{"compound": "strained Si(001)-2x1:Cl (+1.5% in-plane, negative for compression)", "system": "reaction SiH4(g) + Cl* → H* + SiH3Cl(g) (exchange with a surface group; the two bonds swap partners) at a surface Si atom, 2.44 nm² cell", "method": "r2SCAN+rVV10", "bond distance of the new H-Si bond in the product state [Å]": 1.49}
{"compound": "Si(001)-(2×1) with no spectator adsorbates around the reaction site", "system": "reaction SiH2* → SiH* + H* (decomposition of an adsorbed fragment; the group's H moves to a surface Si atom that is bonded to its site) bridging neighbouring atoms of two dimers in one row (Si and Ge), 2.36 nm² cell", "method": "r2SCAN+rVV10", "remark": "a state with two lone dangling bonds may have a lower, spin-polarized form", "bond distance of the new H-Si bond in the product state [Å]": 1.49}